Computed values

ωB97M-V//ωB97X-D3(BJ) run on gas-phase dissociation SeH(NH2)⁻ (in loosely held pieces) → SeH + NH2⁻ (remark: not checked against measurements) finished: ΔE_diss(0 K) = 1.79 eV
ωB97M-V//ωB97X-D3(BJ) run on the gas-phase dissociation GeMeBr⁻ → GeMe + Br⁻ (remark: not checked against measurements) finished: ΔE_diss(0 K) = 1.36 eV